Simulation summary

| Crystal | Case | Functional | Remark | E_rel of the parent crystal (reference: bulk monoclinic P21/c) [meV per cation] |
|---|---|---|---|---|
| a free-standing (011) film of 8 cation layers cut from polar orthorhombic (Pca21) Hf0.5Zr0.5O2 | polar axis c, Hf and Zr in alternate planes, with 1 × (O added as a peroxide) on each face per 37 Å² cell, faces named by its polarization as cut | one-shot HSE06 on r²SCAN+rVV10 orbitals and geometries | not checked against measurements | 66.1 |